## wurtzite AlN in P63mc, Y on Al's site next to interstitial N, charge -1, atom: Al with 5 N at 1.86 to 1.94 Å, 1.9 Å from the defect
r2SCAN ΔSCF results
remark: such values missed their lab check, which had only other elements
Al 2p binding energy shift with respect to the pristine bulk: -0.92 eV
initial-state contribution to the Al 2p core-level shift relative to the perfect crystal: -0.86 eV
final-state contribution to the Al 2p core-level shift relative to the perfect crystal: -0.06 eV

## pseudomorphic Al0.25Ga0.75N on GaN(0001), Al atom (bonded to 4 N at 1.85 to 2.13 Å; 2.0 Å from the defect's centre; 3.3 Å into the Al0.25Ga0.75N from the interface at the Ga face (0001) of GaN) at interstitial H (charge +1; 5.3 Å into the Al0.25Ga0.75N from the interface at the Ga face (0001) of GaN) in a stack
HSE06 ΔSCF results
remark: atoms' shifts narrowly missed their lab check; one small model of the interface; the alloy is an ordered stand-in; the frozen core made Al's shifts 12% off in test molecules
Al 2p XPS peak shift towards higher binding energy from the mean peak position inside defect-free Al₀.₂₅Ga₀.₇₅N: 1.01 eV

## Al₂O₃/Al₀.₂₅Ga₀.₇₅N(0001) interface, Al atom (bonded to 1 H at 1.78 Å, 3 O at 1.83 to 2.17 Å and 1 N at 1.91 Å; 1.9 Å from the defect's centre; 1.1 Å into the amorphous Al2O3 from the interface at the N face (000-1) of Al0.25Ga0.75N) at an O vacancy (charge 0; 1.7 Å into the amorphous Al2O3 from the interface at the N face (000-1) of Al0.25Ga0.75N) in a stack
HSE06 ΔSCF results
remark: atoms' shifts narrowly missed their lab check; one small model of the interface; the glass has partly ordered; atoms move off their sites; a bond of the stack has broken; the frozen core made Al's shifts 12% off in test molecules
Al 2p CLS vs. the same atom with the defect absent: 0.39 eV

## Al₀.₂₅Ga₀.₇₅N with Si₃N₄ films on its polar faces, Al atom (bonded to 1 H at 1.76 Å and 4 N at 1.93 to 1.98 Å; bonded to the added H; 5.8 Å into the Al0.25Ga0.75N from the interface at the metal face (0001) of Al0.25Ga0.75N) at interstitial H (charge -1; 5.1 Å into the Al0.25Ga0.75N from the interface at the metal face (0001) of Al0.25Ga0.75N) in a stack
HSE06 ΔSCF results
remark: atoms' shifts narrowly missed their lab check; one small model of the interface; the frozen core made Al's shifts 12% off in test molecules
Al 2p XPS peak shift towards higher binding energy from the mean peak position inside defect-free Al₀.₂₅Ga₀.₇₅N: -0.68 eV

## amorphous Al₂O₃ film on amorphous SiO₂, Al atom (bonded to 4 O at 1.75 to 1.84 Å; 3.0 Å from the defect's centre; 5.4 Å into the amorphous Al2O3 from the interface) at an O vacancy (charge +2; 5.2 Å into the amorphous Al2O3 from the interface) in a stack
r2SCAN ΔSCF on HSE06 geometries results
remark: atoms' shifts narrowly missed their lab check; one small model of the interface; includes a wider rearrangement of the stack; the frozen core made Al's shifts 12% off in test molecules
Al 2p CLS vs. the same atom with the defect absent: 0.35 eV

## amorphous Al2O3 on amorphous InGa3Zn2O8, Al atom (bonded to 4 O at 1.76 to 1.88 Å and 1 N at 1.98 Å; bonded to the added N; 3.2 Å into the amorphous Al2O3 from the interface) at an O vacancy with added N (charge +5; 5.0 Å into the amorphous Al2O3 from the interface) in a stack
r2SCAN ΔSCF on HSE06 geometries results
remark: atoms' shifts narrowly missed their lab check; one small model of the interface; includes a wider rearrangement of the stack; atoms move off their sites; the frozen core made Al's shifts 12% off in test molecules
Al 2p CLS vs. the same atom with the defect absent: 1.08 eV

## wurtzite GaN in P63mc, Al on Ga's site next to interstitial Be, charge +2, atom: Al with 4 N at 1.83 to 1.95 Å and 1 Be at 2.24 Å, part of the defect
PBEsol ΔSCF on r2SCAN geometries results
remark: such values missed their lab check, which had only other elements
Al 2p XPS chemical shift vs. Al on the Ga site (q = 0): 1.12 eV

## Al₂O₃ film on the Si(001) substrate, Al atom (bonded to 3 O at 1.73 to 1.84 Å and 1 Al at 2.46 Å; 1.6 Å from the defect's centre; 7.2 Å into the amorphous Al2O3 from the other interface) at an O vacancy (charge 0; 6.7 Å into the amorphous Al2O3 from the interface) in a stack
r2SCAN ΔSCF on HSE06 geometries results
remark: atoms' shifts narrowly missed their lab check; one small model of the interface; includes a wider rearrangement of the stack; the frozen core made Al's shifts 12% off in test molecules
Al 2p CLS vs. the same atom with the defect absent: -1.40 eV

## MgO in Fm-3m, Al on Mg's site next to a vacancy of O, charge +1, atom: Al with 5 O at 1.94 to 1.98 Å, part of the defect
PBEsol ΔSCF on r2SCAN geometries results
remark: such values missed their lab check, which had only other elements
Al 2p XPS chemical shift vs. Al on the Mg site (q = +1): -0.55 eV

## Al₂O₃ film on the Ge(001) substrate, Al atom (bonded to 5 O at 1.79 to 1.98 Å; 3.4 Å from the defect's centre; 2.9 Å into the amorphous Al2O3 from the interface) at a Ge dangling bond (backed by three Ge) (charge +1; 0.3 Å into the Ge from the interface) in a stack
r2SCAN ΔSCF on HSE06 geometries results
remark: atoms' shifts narrowly missed their lab check; one small model of the interface; includes a wider rearrangement of the stack; the frozen core made Al's shifts 12% off in test molecules
Al 2p core-electron binding energy shift (ΔCEBE), zeroed at the interior average of the amorphous Al₂O₃ film without the defect: 0.52 eV

## amorphous Al2O3 on amorphous InGaZnO4, Al atom (bonded to 1 F at 1.76 Å and 4 O at 1.78 to 2.03 Å; bonded to the added F; 0.7 Å into the amorphous Al2O3 from the interface) at an O vacancy with added H and F (charge +2; 0.6 Å into the amorphous InGaZnO4 from the interface) in a stack
HSE06 ΔSCF results
remark: atoms' shifts narrowly missed their lab check; one small model of the interface; includes a wider rearrangement of the stack; an unsure alignment; the frozen core made Al's shifts 12% off in test molecules
Al 2p CLS vs. the same atom with the defect absent: 1.12 eV

## amorphous Al2O3 between Mo(110) electrodes with 6.2 more O per nm², Al atom (bonded to 3 O at 1.72 to 1.77 Å and 1 C at 1.89 Å; bonded to the added C; 2.8 Å into the amorphous Al2O3 from the electrode's outer plane) at C on O's site (0.9 Å outside the electrode's outer plane) in a stack
LAK ΔSCF on r2SCAN geometries results
remark: atoms' shifts narrowly missed their lab check; one small model of the interface; the stack has a lower, rebuilt form; includes a wider rearrangement of the stack; atoms move off their sites; the frozen core made Al's shifts 12% off in test molecules
Al 2p CLS vs. the same atom with the defect absent: -1.03 eV

## amorphous HfO₂ film on amorphous Al₂O₃, Al atom (bonded to 4 O at 1.70 to 1.84 Å; 2.6 Å from the defect's centre; 4.4 Å into the amorphous Al2O3 from the interface) at an O vacancy (charge +2; 5.1 Å into the amorphous Al2O3 from the interface) in a stack
r2SCAN ΔSCF on HSE06 geometries results
remark: atoms' shifts narrowly missed their lab check; one small model of the interface; includes a wider rearrangement of the stack; the frozen core made Al's shifts 12% off in test molecules
Al 2p CLS vs. the same atom with the defect absent: 1.54 eV

## alpha-quartz SiO2 in P3221, Al on Si's site next to interstitial Na, charge 0, atom: Al with 4 O at 1.70 to 1.77 Å, part of the defect
HSE06 ΔSCF on r2SCAN geometries results
remark: such values missed their lab check, which had only other elements
Al 2p XPS chemical shift vs. Al on the Si site (q = -1): 1.25 eV

## hexagonal germanium dioxide, Al-H pair (Al_Ge–Hᵢ), charge 0, atom: Al with 4 O at 1.71 to 1.89 Å, part of the defect
r2SCAN ΔSCF results
remark: such values missed their lab check, which had only other elements
Al 2p XPS chemical shift vs. Al on the Ge site (q = -1): 1.36 eV
Al 2p initial-state CLS vs. Al_Ge (q = -1): 1.32 eV
final-state screening term in ΔE_B(Al 2p) relative to Al_Ge(q = -1): 0.04 eV

## monoclinic hafnium oxide in P2₁/c, Al-Cu pair (Al_Hf–Cuᵢ), charge 0, atom: Al with 5 O at 1.79 to 2.04 Å and 1 Cu at 2.42 Å, part of the defect
r2SCAN ΔSCF results
remark: such values missed their lab check, which had only other elements
Al 2p XPS chemical shift vs. Al on the Hf site (q = -1): -0.04 eV
Al 2p initial-state CLS vs. Al_Hf (q = -1): 0.06 eV
final-state screening term in ΔE_B(Al 2p) relative to Al_Hf(q = -1): -0.10 eV

## amorphous ZrO2 on amorphous Al2O3, Al atom (bonded to 1 H at 1.64 Å and 4 O at 1.82 to 1.92 Å; bonded to the added H; 2.5 Å into the amorphous Al2O3 from the interface) at interstitial H (charge -1; 3.1 Å into the amorphous Al2O3 from the interface) in a stack
HSE06 ΔSCF results
remark: atoms' shifts narrowly missed their lab check; one small model of the interface; includes a wider rearrangement of the stack; the frozen core made Al's shifts 12% off in test molecules
Al 2p CLS vs. the same atom with the defect absent: -0.98 eV

## 4H-SiC in P63mc, Al on Si's site next to F on C's site, 4H polytype, charge +2, on the C site with 4 Si at 1.89 Å and the Si site with 4 C at 1.89 to 1.90 Å, atom: Al with 3 C at 1.92 to 1.93 Å and 1 F at 2.02 Å, part of the defect
r2SCAN ΔSCF results
remark: such values missed their lab check, which had only other elements
Al 2p XPS chemical shift vs. Al on the Si site (q = -1): 2.28 eV
Al 2p initial-state CLS vs. Al_Si (q = -1): 2.13 eV
final-state screening term in ΔE_B(Al 2p) relative to Al_Si(q = -1): 0.15 eV

## orthorhombic-phase (100) Hf₀.₅Zr₀.₅O₂ on top of a-Al₂O₃, Al atom (bonded to 5 O at 1.79 to 1.86 Å; 2.4 Å from the defect's centre; 0.8 Å into the amorphous Al2O3 from the interface) at an O vacancy (charge +2; at the interface) in a stack
PBEsol ΔSCF on HSE06 geometries results
remark: atoms' shifts narrowly missed their lab check; one small model of the interface; the alloy is an ordered stand-in; the frozen core made Al's shifts 12% off in test molecules
Al 2p core-electron binding energy shift (ΔCEBE), zeroed at the interior average of the amorphous Al₂O₃ film without the defect: -0.02 eV
aluminum 2p chemical shift excluding final-state screening, referred to the average photoemission line inside the amorphous Al₂O₃ film without the defect: 0.22 eV
final-state shift ΔE_FS(Al 2p) vs. the mean line inside a-Al₂O₃ without the defect: -0.24 eV

## Al₂O₃/GaN(0001) interface, Al atom (bonded to 5 O at 1.81 to 1.98 Å; 2.3 Å from the defect's centre; 2.2 Å into the amorphous Al2O3 from the interface at the Ga face (0001) of GaN) at an O vacancy (charge +2; 1.1 Å into the amorphous Al2O3 from the interface at the Ga face (0001) of GaN) in a stack
r2SCAN ΔSCF on HSE06 geometries results
remark: atoms' shifts narrowly missed their lab check; one small model of the interface; the glass has partly ordered; includes a wider rearrangement of the stack; the frozen core made Al's shifts 12% off in test molecules
Al 2p core-electron binding energy shift (ΔCEBE), zeroed at the interior average of the amorphous Al₂O₃ film without the defect: 0.68 eV

## rutile titanium dioxide, Al-vacancy pair (Al_Ti–V_O), charge +1, atom: Al with 5 O at 1.77 to 1.88 Å, part of the defect
PBEsol ΔSCF on r2SCAN geometries results
remark: such values missed their lab check, which had only other elements
Al 2p XPS chemical shift vs. Al on the Ti site (q = -1): -0.12 eV

## ordered Hf₀.₅Zr₀.₅O₂ in Pc, Al-Ta pair (Al_Zr–Ta_Hf), polar orthorhombic phase, Hf and Zr in alternate (001) planes, charge 0, atom: Al with 6 O at 1.90 to 2.10 Å, part of the defect
HSE06 ΔSCF on r2SCAN geometries results
remark: such values missed their lab check, which had only other elements
Al 2p XPS chemical shift vs. Al on the Hf site (q = -1): 0.05 eV

## amorphous Al₂O₃ film on amorphous InGaZn₄O₇, Al atom (bonded to 3 O at 1.77 to 1.79 Å and 1 N at 1.78 Å; bonded to the added N; 5.1 Å into the amorphous Al2O3 from the interface) at an O vacancy with added N (charge -1; 5.3 Å into the amorphous Al2O3 from the interface) in a stack
PBEsol ΔSCF on HSE06 geometries results
remark: atoms' shifts narrowly missed their lab check; one small model of the interface; the frozen core made Al's shifts 12% off in test molecules
Al 2p CLS vs. the same atom with the defect absent: -1.22 eV
initial-state contribution to the Al 2p core-level shift relative to the same atom without the defect: -1.10 eV
ΔE_B^final(Al 2p), screening term only, vs. the same atom without the defect: -0.12 eV

## α-alumina, Re replacing Al, charge -2, atom: Al with 6 O at 1.90 to 1.97 Å, 2.5 Å from the defect
PBEsol ΔSCF on r2SCAN geometries results
remark: such values missed their lab check, which had only other elements
Al 2p binding energy shift with respect to the pristine bulk: -1.22 eV